Crystal; System; Theory; Remark; Result
NH₂* on Ru(0001) at an EtCp precoverage of 1.3 nm⁻²; supercell area of 1.59 nm²; r2SCAN+rVV10//rev-vdW-DF2; the same calculation in rev-vdW-DF2 missed its lab check on clean surfaces; formation energy w.r.t. NH₃(g) + H₂(g) -0.65 eV
CH3CHOH adsorbed on Mo(110) precovered with 5.3 Br per nm²; 1.12 nm² cell; RPBE//rev-vdW-DF2; "the same calculation in rev-vdW-DF2 missed its lab check on clean surfaces; the layer rearranges into a higher form than its reference, and a lower one may exist"; "formation energy w.r.t. CH₄(g) + H₂O(g) + H₂(g) 2.97 eV; adsorption energy relative to that on the clean surface (positive = destabilized) 0.83 eV"